Computed values

[r2SCAN meta-GGA] monoclinic Cs3HSe2O8 [C2/c]: effective mass of electrons = 0.58 m_0
[r2SCAN meta-GGA] monoclinic Sc6SbP2Se3 [C2/m]: resistivity–mean free path product along the worst axis = 41.3 ×10⁻¹⁶ Ω m²
[r2SCAN+rVV10] monoclinic Y4AsTe2Se [P2/m]: occupied Te 5s band center relative to the Fermi level = -12.63 eV, Te 5p electron count per atom (filled states) = 4.6, occupied Te 5p band center relative to the Fermi level = -4.23 eV, Se 4p electron count per atom (filled states) = 4.6, occupied Se 4p band center relative to the Fermi level = -5.27 eV
[r2SCAN+U shifted to the HSE06 gap] AcCdCr2O8 [I-4m2]: calculated onset–gap separation (E_onset − E_gap) = 0.13 eV, direct-transition absorption onset at α = 10 × 10⁴ cm⁻¹ = 2.01 eV, direct absorption coefficient at 589 nm = 37 per μm, ideal solar conversion efficiency of a 0.5 micron thick PV cell without phonon-assisted absorption = 21.2 %